crystal & symmetry & case & theory & remark & result \\
\hline
Ca6 O8 Ti1 & Fm-3m & hole carriers & r2SCAN + spin-orbit coupling & - & Seebeck coefficient at 300 K (doping 1e+18 per cm³) 721 μV/K; Seebeck coefficient at 300 K (doping 1e+19 per cm³) 524 μV/K; Seebeck coefficient at 300 K (doping 1e+20 per cm³) 330 μV/K; Seebeck coefficient at 300 K (doping 1e+21 per cm³) 164 μV/K \\
Mg5 O6 Zn1 & C2/m & hole carriers & HSE06 + spin-orbit coupling & - & Seebeck coefficient at 300 K (doping 1e+18 per cm³) 574 μV/K; Seebeck coefficient at 300 K (doping 1e+19 per cm³) 377 μV/K; Seebeck coefficient at 300 K (doping 1e+20 per cm³) 190 μV/K; Seebeck coefficient at 300 K (doping 1e+21 per cm³) 76 μV/K \\
Bi2 Mg1 Se4 & R-3m & n-type conduction & HSE06 + spin-orbit coupling & - & Seebeck coefficient at 300 K (doping 1e+18 per cm³) -286 μV/K; Seebeck coefficient at 300 K (doping 1e+19 per cm³) -121 μV/K; Seebeck coefficient at 300 K (doping 1e+20 per cm³) -35 μV/K \\
PbFCl-type strontium fluorobromide & - & n-type conduction & r2SCAN + spin-orbit coupling & - & Seebeck coefficient at 300 K (doping 1e+18 per cm³) -418 μV/K; Seebeck coefficient at 300 K (doping 1e+19 per cm³) -226 μV/K; Seebeck coefficient at 300 K (doping 1e+20 per cm³) -81 μV/K \\
As2 La1 P1 & Pm & n-type conduction & HSE06 + spin-orbit coupling & - & Seebeck coefficient at 300 K (doping 1e+18 per cm³) -5 μV/K; Seebeck coefficient at 300 K (doping 1e+19 per cm³) -123 μV/K; Seebeck coefficient at 300 K (doping 1e+20 per cm³) -42 μV/K \\
Au1 Ba1 Sb1 Sr1 & F-43m & hole carriers & r2SCAN + spin-orbit coupling & The undoped crystal's own electrons and holes change the coefficient by 10 μV/K or more up to 10¹⁹ per cm³ at 900 K, and the second set's often at heavier doping and lower temperature too. Those values hang on the gap, and on giving electrons and holes the same relaxation time. r2SCAN usually makes a gap too narrow. HSE06 gives these bands a gap of 0.85 eV & Seebeck coefficient at 300 K (doping 1e+18 per cm³) 525 μV/K; Seebeck coefficient at 300 K (doping 1e+19 per cm³) 329 μV/K; Seebeck coefficient at 300 K (doping 1e+20 per cm³) 150 μV/K; Seebeck coefficient at 300 K (doping 1e+21 per cm³) 61 μV/K \\
perovskite strontium germanate & - & hole carriers & HSE06 + spin-orbit coupling & - & Seebeck coefficient at 300 K (doping 1e+18 per cm³) 697 μV/K; Seebeck coefficient at 300 K (doping 1e+19 per cm³) 499 μV/K; Seebeck coefficient at 300 K (doping 1e+20 per cm³) 305 μV/K; Seebeck coefficient at 300 K (doping 1e+21 per cm³) 134 μV/K \\
tritin tetroxide & P4_2/mbc & n-type conduction & HSE06 + spin-orbit coupling & - & Seebeck coefficient at 300 K (doping 1e+18 per cm³) -348 μV/K; Seebeck coefficient at 300 K (doping 1e+19 per cm³) -164 μV/K; Seebeck coefficient at 300 K (doping 1e+20 per cm³) -47 μV/K; Seebeck coefficient at 300 K (doping 1e+21 per cm³) -45 μV/K \\
Al1 Mg1 Y1 & P-62m & n-type conduction & r2SCAN + spin-orbit coupling & The undoped crystal's own electrons and holes change the coefficient by 10 μV/K or more up to 10²¹ per cm³ at 300 K, up to 10²¹ at 600 K and up to 10²¹ at 900 K, and the second set's often at heavier doping and lower temperature too. Those values hang on the overlap, and on giving electrons and holes the same relaxation time. r2SCAN can close a real gap. HSE06 gives these bands no gap & Seebeck coefficient at 300 K (doping 1e+18 per cm³) -17 μV/K; Seebeck coefficient at 300 K (doping 1e+19 per cm³) -17 μV/K; Seebeck coefficient at 300 K (doping 1e+20 per cm³) -18 μV/K; Seebeck coefficient at 300 K (doping 1e+21 per cm³) -22 μV/K \\
Bi3 Sb1 Te6 & R-3m & hole carriers & r2SCAN + spin-orbit coupling & The undoped crystal's own electrons and holes change the coefficient by 10 μV/K or more up to 10¹⁹ per cm³ at 300 K, up to 10²⁰ at 600 K and up to 10²⁰ at 900 K, and the second set's often at heavier doping and lower temperature too. Those values hang on the gap, and on giving electrons and holes the same relaxation time. r2SCAN usually makes a gap too narrow. HSE06 gives these bands a gap of 0.12 eV & Seebeck coefficient at 300 K (doping 1e+18 per cm³) 144 μV/K; Seebeck coefficient at 300 K (doping 1e+19 per cm³) 250 μV/K; Seebeck coefficient at 300 K (doping 1e+20 per cm³) 116 μV/K; Seebeck coefficient at 300 K (doping 1e+21 per cm³) 33 μV/K \\
NaCl-type scandium bismuthide & - & n-type conduction & HSE06 + spin-orbit coupling & - & Seebeck coefficient at 300 K (doping 1e+18 per cm³) -6 μV/K; Seebeck coefficient at 300 K (doping 1e+19 per cm³) -6 μV/K; Seebeck coefficient at 300 K (doping 1e+20 per cm³) -6 μV/K; Seebeck coefficient at 300 K (doping 1e+21 per cm³) -5 μV/K \\
As6 O11 Sr2 & P1 & hole carriers & r2SCAN + spin-orbit coupling & - & Seebeck coefficient at 300 K (doping 1e+18 per cm³) 623 μV/K; Seebeck coefficient at 300 K (doping 1e+19 per cm³) 425 μV/K; Seebeck coefficient at 300 K (doping 1e+20 per cm³) 233 μV/K; Seebeck coefficient at 300 K (doping 1e+21 per cm³) 72 μV/K \\
O4 Sr3 Zn1 & Cmmm & hole carriers & r2SCAN + spin-orbit coupling & - & Seebeck coefficient at 300 K (doping 1e+18 per cm³) 667 μV/K; Seebeck coefficient at 300 K (doping 1e+19 per cm³) 470 μV/K; Seebeck coefficient at 300 K (doping 1e+20 per cm³) 283 μV/K; Seebeck coefficient at 300 K (doping 1e+21 per cm³) 134 μV/K \\
BTO & P2_1/m & hole carriers & r2SCAN + spin-orbit coupling & - & Seebeck coefficient at 300 K (doping 1e+18 per cm³) 664 μV/K; Seebeck coefficient at 300 K (doping 1e+19 per cm³) 466 μV/K; Seebeck coefficient at 300 K (doping 1e+20 per cm³) 271 μV/K; Seebeck coefficient at 300 K (doping 1e+21 per cm³) 107 μV/K \\
Sr2Sn(Se4)(OH)6·6H2O & P-1 & hole carriers & r2SCAN + spin-orbit coupling & The undoped crystal's own electrons and holes change the coefficient by 10 μV/K or more up to 10¹⁸ per cm³ at 600 K and up to 10¹⁹ at 900 K, and the second set's often at heavier doping and lower temperature too. Those values, of which some even have their sign reversed, hang on the gap, and on giving electrons and holes the same relaxation time. r2SCAN usually makes a gap too narrow. HSE06 gives these bands a gap of 1.45 eV & Seebeck coefficient at 300 K (doping 1e+18 per cm³) 640 μV/K; Seebeck coefficient at 300 K (doping 1e+19 per cm³) 442 μV/K; Seebeck coefficient at 300 K (doping 1e+20 per cm³) 247 μV/K; Seebeck coefficient at 300 K (doping 1e+21 per cm³) 80 μV/K \\
NaAl(CO3)(OH)2 & Imma & holes & r2SCAN + spin-orbit coupling & The holes are so heavy that they may hop rather than move in bands, which the calculation assumes & Seebeck coefficient at 300 K (doping 1e+18 per cm³) 763 μV/K; Seebeck coefficient at 300 K (doping 1e+19 per cm³) 564 μV/K; Seebeck coefficient at 300 K (doping 1e+20 per cm³) 366 μV/K; Seebeck coefficient at 300 K (doping 1e+21 per cm³) 172 μV/K \\